r2SCAN meta-GGA run on Sc4RhNi2 (space group R-3m), (0001) surface, 14.4 Å film finished: surface energy = 1.0 J m-2
DFT (PBEsol) run on AuPd4Nb5 (space group #123), (110) facet, film thickness 7.9 Å finished: surface energy = 2.4 J m-2
DFT-LDA run on Cr2As (space group #129), (100) facet, film thickness 8.7 Å (remark: doubtful: it includes the strain energy of another functional's geometry) finished: surface energy = 2.5 J m-2
HSE03 run on MgYSc4 (space group P4/mmm), (110) surface, 9.4 Å film (remark: doubtful: it includes the strain energy of another functional's geometry) finished: surface energy = 1.1 J m-2
r²SCAN+SOC run on Sr3NBi (space group #194), (11-20) facet, film thickness 7.2 Å (remark: doubtful: it includes the strain energy of another functional's geometry) finished: surface energy = 0.7 J m-2
SevenNet-l3i5+D3(BJ) (machine-learned potential) run on Sn2Ca6O (space group #225), (111) facet, film thickness 11.2 Å finished: surface energy = 0.6 J m-2
DFT (PBEsol) run on MgYNi2Ga2 (space group P-3m1), (10-10) surface, 14.4 Å film finished: surface energy = 1.9 J m-2
r2SCAN meta-GGA run on Al4Cu2Ti3 (space group #12), (001) facet, film thickness 20.3 Å finished: surface energy = 1.8 J m-2
HSE06 hybrid DFT run on Al2ZnAu8 (space group #2), (100) facet, film thickness 9.0 Å (remark: doubtful: it includes the strain energy of another functional's geometry) finished: surface energy = 0.9 J m-2
PET-MAD-S 1.6 (machine-learned potential) run on Al2Au2Sr (space group #129), (100) facet, film thickness 4.4 Å finished: surface energy = 1.0 J m-2
PET-OMat-S (machine-learned potential) run on Pt3Mg5 (space group #140), (101) facet, film thickness 9.4 Å finished: surface energy = 1.0 J m-2
DFT (PBEsol) run on AgBaF6 (space group #166), (11-20) facet, film thickness 7.5 Å finished: surface energy = 0.1 J m-2
r²SCAN+D3(BJ)-ATM run on TlK2Cl3 (space group #71), (001) facet, film thickness 20.0 Å finished: surface energy = 0.4 J m-2
DFT (PBEsol) run on LaAl2C2 (space group P-3m1), (10-11) surface, 5.5 Å film finished: surface energy = 1.4 J m-2
CHGNet 0.3.0 (machine-learned potential) run on AgScSe2 (space group #19), (010) facet, film thickness 9.8 Å finished: surface energy = 0.3 J m-2
DFT-LDA run on L12 Rh3Sc, (311) facet, film thickness 3.5 Å (remark: doubtful: it includes the strain energy of another functional's geometry) finished: surface energy = 2.8 J m-2